ordered Sn0.125Si0.875 in P-4m2, tetragonal, (001) biaxial strain, ε = +1%
functional: PBEsol on HSE06 bands with spin–orbit coupling
remark: doubtful
orientation-averaged electron mobility at room temperature: 810.3 cm²/Vs
electron mobility μn (avg. in strained plane, T = 300 K): 1173 cm²/Vs
300 K electron mobility, perpendicular to the plane of strain: 85.74 cm²/Vs
hole mobility at room temperature averaged over x, y and z: 1731 cm²/Vs
μh (strain-plane average, 300 K): 1849 cm²/Vs
hole mobility μh normal to the plane of strain at room temperature: 1495 cm²/Vs

rhombohedral aluminum carbide
functional: PBEsol on HSE06 bands with spin–orbit coupling
orientation-averaged electron mobility at room temperature: 269.3 cm²/Vs
electron mobility perpendicular to the c axis at room temperature: 337.3 cm²/Vs
μn (∥ c, T = 300 K): 133.4 cm²/Vs
electron mobility along the stress direction at room temperature: 337.3 cm²/Vs
electron mobility μe at room temperature averaged over directions normal to the stress axis: 235.3 cm²/Vs
hole mobility at room temperature averaged over x, y and z: 23.64 cm²/Vs

PbHfO3 in R3m
functional: PBEsol on HSE06 bands with spin–orbit coupling
orientation-averaged electron mobility at room temperature: 72.02 cm²/Vs
electron mobility perpendicular to the c axis at room temperature: 71.34 cm²/Vs
μn (∥ c, T = 300 K): 73.37 cm²/Vs
electron mobility μn (avg. in strained plane, T = 300 K): 71.34 cm²/Vs
300 K electron mobility, perpendicular to the plane of strain: 73.37 cm²/Vs

GeSiO4 in Cmmm, -0.8% biaxial strain in the (010) plane
functional: PBEsol on HSE06 bands with spin–orbit coupling
orientation-averaged electron mobility at room temperature: 319.8 cm²/Vs
electron mobility μn (avg. in strained plane, T = 300 K): 339.4 cm²/Vs
300 K electron mobility, perpendicular to the plane of strain: 280.6 cm²/Vs

KBeP in P-6m2
functional: PBEsol on HSE06 bands with spin–orbit coupling
orientation-averaged electron mobility at room temperature: 75.03 cm²/Vs
electron mobility perpendicular to the c axis at room temperature: 87.37 cm²/Vs
μn (∥ c, T = 300 K): 50.34 cm²/Vs
hole mobility at room temperature averaged over x, y and z: 32.28 cm²/Vs
μh (⊥ c, 300 K): 47.37 cm²/Vs
mobility of holes in the c direction at room temperature: 2.102 cm²/Vs

CaYPS in R3m, rhombohedral
functional: PBEsol on HSE06 bands with spin–orbit coupling
orientation-averaged electron mobility at room temperature: 143.1 cm²/Vs
electron mobility perpendicular to the c axis at room temperature: 143.9 cm²/Vs
μn (∥ c, T = 300 K): 141.5 cm²/Vs
hole mobility at room temperature averaged over x, y and z: 66.22 cm²/Vs
μh (⊥ c, 300 K): 72.69 cm²/Vs
mobility of holes in the c direction at room temperature: 53.28 cm²/Vs

cubic antiperovskite Mg3NSb, at 10 GPa
functional: PBEsol on HSE06 bands with spin–orbit coupling
orientation-averaged electron mobility at room temperature: 430.8 cm²/Vs
hole mobility at room temperature averaged over x, y and z: 355.9 cm²/Vs

MgZnO2 in P63mc
functional: PBEsol on HSE06 bands with spin–orbit coupling
orientation-averaged electron mobility at room temperature: 240.1 cm²/Vs
electron mobility perpendicular to the c axis at room temperature: 258.1 cm²/Vs
μn (∥ c, T = 300 K): 204.1 cm²/Vs

InAl2NP2 in I-4m2, -1.5% uniaxial strain along [001]
functional: PBEsol on HSE06 bands with spin–orbit coupling
orientation-averaged electron mobility at room temperature: 1646 cm²/Vs
electron mobility along the stress direction at room temperature: 2192 cm²/Vs
electron mobility μe at room temperature averaged over directions normal to the stress axis: 1373 cm²/Vs
hole mobility at room temperature averaged over x, y and z: 140.5 cm²/Vs
hole mobility along the stress direction at room temperature: 85.41 cm²/Vs
mean transverse hole mobility μh (⊥ loading axis, T = 300 K): 168.1 cm²/Vs

GaBNAs in Amm2, orthorhombic
functional: PBEsol on HSE06 bands with spin–orbit coupling
orientation-averaged electron mobility at room temperature: 78.36 cm²/Vs
hole mobility at room temperature averaged over x, y and z: 111.0 cm²/Vs

BeZnS2 in P-4m2, +1.5% biaxial strain in the (001) plane
functional: PBEsol on HSE06 bands with spin–orbit coupling
orientation-averaged electron mobility at room temperature: 99.70 cm²/Vs
electron mobility μn (avg. in strained plane, T = 300 K): 124.6 cm²/Vs
300 K electron mobility, perpendicular to the plane of strain: 49.82 cm²/Vs
hole mobility at room temperature averaged over x, y and z: 68.95 cm²/Vs
μh (strain-plane average, 300 K): 69.44 cm²/Vs
hole mobility μh normal to the plane of strain at room temperature: 67.96 cm²/Vs

AlB2N3 in Cm, at 16 GPa
functional: PBEsol on HSE06 bands with spin–orbit coupling
orientation-averaged electron mobility at room temperature: 106.1 cm²/Vs